Computed values

crystal; functional; result
O/Ti(0001); BEEF-vdW (Quantum ESPRESSO, free layers: 2, k points: 12, layers: 4); "E_ads(O) at 1/4 ML -5.88 eV; ΔE_ads(O, 1/4 → 1/2 ML) -5.54 eV; work function shift at 1/4 ML coverage -0.08 eV; vertical vibrational frequency of oxygen at a coverage of 1/4 monolayer 453 cm-1"
germanium diffusion via the Si¹⁺-O-C pathway with C on the Si²⁺ site in Si(110)/SiO2 interface model A (across path 10, ∠Si-O-Si = 139°) at a strain of +3.0%; PET-MAD (a learned potential); "energy difference for the hop (final minus initial) -1.29 eV; migration barrier height ΔEm 1.35 eV"